We ran G₀W₀@r2SCAN on Bi4Se2S (R-3m) and found that its narrowing of the bands at the Fermi level by G0W0 from r2SCAN is -8 %, its occupied bandwidth by G0W0 from r2SCAN is 6.28 eV and its quasiparticle weight Z at the Fermi level by G0W0 from r2SCAN is 0.73.
When KSr3Hf2Nb2O12 (P-4m2) is calculated with G₀W₀@r2SCAN, the narrowing of the bands at the Fermi level by G0W0 from r2SCAN is 10 %, the occupied bandwidth by G0W0 from r2SCAN is 0.35 eV and the quasiparticle weight Z at the Fermi level by G0W0 from r2SCAN is 0.57.